Computed values

formula  system  theory  Hirshfeld spin density on the hexafluoroacetylacetonato (hfac) ligand
gaseous GeCl3(hfac)⁺  doublet, cation of: trichloro(hexafluoroacetylacetonato)germane  ωB97X-D3(BJ)  0.98